DFT results

formula; space group; case; functional; remark; specific surface energy [J/m^2]; experimental value
Bi2OSF2; Pmc2_1, no. 26; (110) surface, 6.9 Å thick film; r2SCAN; -; 0.32; -
Al3Zr2; Fdd2, no. 43; (100) surface, 9.6 Å thick film; PET-OMat-S (machine-learned potential); -; 1.71; -
Ti4N5; I4/m, no. 87; (100) surface, 13.2 Å thick film; HSE06; doubtful: it includes the strain energy of another functional's geometry; 1.44; -
AlB2N2P; I-4m2; (100) surface, 5.9 Å film; HISS; doubtful: it includes the strain energy of another functional's geometry; 1.07; -
AlNiCoTa; F-43m, no. 216; (110) surface, 6.3 Å thick film; r2SCAN; -; 2.13; -
bcc Fe; -; (110) surface, 9.9 Å thick film; LDA; -; 3.19; Fe (δ, Im-3m): mean surface energy = 2.08 J/m² (at the melting point)
Ba2SeH2; P-3m1; (10-11) surface, 13.9 Å film; LDA; doubtful: it includes the strain energy of another functional's geometry; 0.74; -
MnCo4; I4/m; (110) surface, 11.6 Å film; HSE06; doubtful: it includes the strain energy of another functional's geometry; 2.04; -
GaPt8; I4/mmm, no. 139; (110) surface, 11.7 Å thick film; r2SCAN; -; 1.99; -
Ta; Im-3m, no. 229; (311) surface, 4.5 Å thick film; vdW-DF2; doubtful: it includes the strain energy of another functional's geometry; 2.33; Ta (Im-3m): mean surface energy = 2.5 J/m² (solid at melting point)
TlSrO2Br; P2_1/m, no. 11; (010) surface, 6.5 Å thick film; HSE06; -; 0.36; -
ZnMg2O3; P4/nmm, no. 129; (001) surface, 12.7 Å thick film; PBEsol+D3(BJ); doubtful: it includes the strain energy of another functional's geometry; 1.53; -
PdPt2Sr6; P-31m, no. 162; (11-20) surface, 11.0 Å thick film; PBEsol; -; 0.66; -
Ga3NiCo2; P4/mmm, no. 123; (110) surface, 7.9 Å thick film; HISS; doubtful: it includes the strain energy of another functional's geometry; -0.01; -
TaSrF7; P2_1/m, no. 11; (010) surface, 14.4 Å thick film; HSE06; -; 0.22; -
Al2NiLu; Cmcm, no. 63; (001) surface, 13.5 Å thick film; HSE06; doubtful: it includes the strain energy of another functional's geometry; 1.97; -
AuPd2Fe; P4/mmm, no. 123; (110) surface, 5.9 Å thick film; BLYP; doubtful: it includes the strain energy of another functional's geometry; 0.98; -
InGa3N3As; Cm; (010) surface, 3.5 Å film; PBEsol; -; 0.37; -
InPtY2; P4/mmm, no. 123; (110) surface, 10.0 Å thick film; r2SCAN; -; 0.97; -
CoLaBN; P4/nmm, no. 129; (100) surface, 9.2 Å thick film; HSE06; doubtful: it includes the strain energy of another functional's geometry; 1.95; -
ZrW4Mo5; P4/mmm; (101) surface, 6.2 Å film; r2SCAN; -; 3.47; -
PdBi2; Fm-3m, no. 225; (110) surface, 14.3 Å thick film; r2SCAN; -; 0.56; -
CrNbTe5; P2_1/m, no. 11; (100) surface, 8.8 Å thick film; PBEsol; -; 0.61; -
In3Te2; R-3m; (11-20) surface, 4.3 Å film; r2SCAN; doubtful: it includes the strain energy of another functional's geometry; 0.27; -
GaCuAu2Sc4; R-3m, no. 166; (11-20) surface, 11.7 Å thick film; PET-OMat-S (machine-learned potential); -; 1.09; -
SnPt5; C2/m, no. 12; (100) surface, 12.5 Å thick film; HSE06; doubtful: it includes the strain energy of another functional's geometry; 1.80; -
SnMgF6; R-3, no. 148; (11-20) surface, 10.6 Å thick film; r²SCAN+SOC; doubtful: it includes the strain energy of another functional's geometry; 0.76; -
Al4Ni2IrRu; R-3m, no. 166; (11-20) surface, 4.1 Å thick film; r2SCAN; -; 2.03; -
SnCdPb2Se4; R3m, no. 160; (11-20) surface, 8.4 Å thick film; HSE06; -; 0.16; -
Pd5Ir; P-6m2, no. 187; (11-20) surface, 8.2 Å thick film; LDA; doubtful: it includes the strain energy of another functional's geometry; 2.43; -
Ag3Ni2PtO6; C2/m, no. 12; (010) surface, 13.5 Å thick film; PET-OMat-S (machine-learned potential); -; 0.82; -
Ga2Al3P4As; Imm2; (010) surface, 3.9 Å film; HSE06; -; 0.70; -